First-principles data

rhombohedral La12Ga6C (space group R-3) was studied in DFT (r2SCAN), where its ⟨V_Bader⟩(La) equals 29.7 Å3, its ⟨V_Bader⟩(Ga) equals 35.4 Å3 and its ⟨V_Bader⟩(C) equals 17.1 Å3. Within r2SCAN+rVV10, Cs2PaUSe6 (space group Fm-3m) is found to have a Cs 5p orbital occupancy per atom of 6.0, a centroid of the occupied Cs 5p PDOS (E_VBM = 0) of -7.84 eV, a Pa 6d orbital occupancy per atom of 2.8, a Pa 5f orbital occupancy per atom of 1.7, a centroid of the occupied Pa 5f PDOS (E_VBM = 0) of -1.57 eV and a U 6d orbital occupancy per atom of 2.7. Within hybrid DFT (HSE06), Cs2OsO4 (space group Cmcm) is found to have a maximum absolute local magnetic moment on Os (atomic-sphere integration) of 0.70 μ_B and a maximum absolute local magnetic moment on O (atomic-sphere integration) of 0.18 μ_B. Within r2SCAN+rVV10, rhombohedral Bi3In3S8 (space group R-3m) is found to have a ρλ along the worst axis of 53.5 ×10⁻¹⁶ Ω m².